Simulation summary

Within r²SCAN+rVV10, a free-standing (011) film of 8 cation layers cut from polar orthorhombic (Pca21) ZrO2 (polar axis c, with 2 H2O taken up on each face and 1 × (H⁺ taken off on the positive face and H⁺ added on the negative face) per 38 Å² cell) (remark: not checked against measurements; rough, as the bare film leaves this phase) is found to have a H2O adsorption energy per cell relative to the bare film (negative = favorable) of -5.565 eV.

a substrate-free HfO2 film with a thickness of 2 cation layers, cut parallel to the (001) plane of the polar Pca21 crystal (polar axis c, with 1 × (F⁻ added on the positive face and O replaced by F on the negative face) per 26 Å² cell, faces named by its polarization as cut) was studied in HSE06 on r²SCAN+rVV10 geometries (remark: not checked against measurements; the film left that phase as it relaxed, and what it became depends on the search; rough, as the bare film leaves this phase), where its ΔE_rxn per surface charge pair for bare slab + HF → modified slab + H2O equals -1.412 eV.

Within one-shot HSE06 on r²SCAN+rVV10 orbitals and geometries, a substrate-free Hf0.5Zr0.5O2 film with a thickness of 8 cation layers, cut parallel to the (011) plane of the polar Pca21 crystal (polar axis c, Hf and Zr in alternate planes, 1×2 cell, with 1 × (OH⁻ added on the positive face and H⁺ added on the negative face) per 75 Å² cell) (remark: not checked against measurements; includes the effect of the field from its faces' net charge; rough, as the bare film leaves this phase) is found to have a total-energy change per pair of compensating surface charges, relative to the bare film, with H2O consumed (negative if favored) of 0.610 eV.

free-standing wz-ZnO(0001) (bulk space group P6_3mc, thickness of 2 cation layers) (2×2 cell, with 2 × (OH⁻ added on the positive face and H⁺ added on the negative face) per 36 Å² cell) was studied in r²SCAN+rVV10 (remark: not checked against measurements; rough, as the bare film leaves this phase), where its total-energy change per pair of compensating surface charges, relative to the bare film, with H2O consumed (negative if favored) equals -0.854 eV.